Calculated properties

When Co solute at the (10-11)[1-210] STGB in hcp Ru (substitutional at Ru site, 2.53 solute atoms/nm²) is calculated with PBEsol (remark: the functionals differ on the solute's moment), the local magnetic moment on the Co solute is 0.00 μB.

We ran LDA on Co at the Σ11 (332)[1-10] STGB in fcc Cu (substitutional at Cu site, 3.34 solute atoms/nm²) (remark: the solute's site lies off the boundary plane) and found that its local magnetic moment on the Co solute is 1.30 μB.